hybrid DFT (HSE06) run on Mo2Ge3 (space group I4/mmm) finished: mean atomic volume = 14.9 Å³/atom
DFT-PBEsol run on Cu2CdGeSeSTe2 (space group Cm) finished: mean atomic volume = 24.3 Å³/atom
DFT (r2SCAN) run on tetragonal PtCu₂Al intermetallic (space group P4/mmm) finished: mean atomic volume = 13.0 Å³/atom
DFT (r2SCAN) run on monoclinic Ge₃Si₆C (space group Cm) finished: mean atomic volume = 18.8 Å³/atom
DFT-PBEsol run on GeSi9 (space group Imm2) finished: mean atomic volume = 20.3 Å³/atom
GFN1-xTB (tight binding) run on tetragonal B₂NP (space group P4̄m2), (110) biaxial strain, ε = +1.5% finished: mean atomic volume = 8.9 Å³/atom
hybrid DFT (HSE06) run on filled beta-cristobalite-type TaCsN₂ finished: mean atomic volume = 21.9 Å³/atom
r2SCAN+SOC run on Nb2Mo2CN3 (space group P3m1) finished: mean atomic volume = 10.5 Å³/atom
hybrid DFT (HSE06) run on rhombohedral Ca₂MgZn₃ intermetallic (space group R3̄m) finished: mean atomic volume = 22.5 Å³/atom
PET-OMat-S+D3(BJ) (machine-learned potential) run on InGa3Sb4 (space group P-43m) finished: mean atomic volume = 30.3 Å³/atom
DFT (r2SCAN) run on HfTiN2S (space group I4mm), +1% biaxial strain in the (001) plane finished: mean atomic volume = 18.5 Å³/atom
SCAN+rVV10 run on trigonal MnNiPdS₆ (manganese nickel palladium sulfide) (space group P312) (remark: not the ground state) finished: mean atomic volume = 18.1 Å³/atom